| Compound | System | Theory | Effective number of nearest neighbors of O | Average bond distance of O to its bonded neighbors [Å] |
|---|---|---|---|---|
| polar orthorhombic Hf0.5Zr0.5O2 (space group 29) with cation-site Lu at 6.25% and compensating O vacancies on 1.56% of the O sublattice | (111) film, equibiaxial strain +2%, one SQS realization, cell contents Hf15Zr15Lu2O63 | r2SCAN+rVV10 | 3.4 | 2.149 |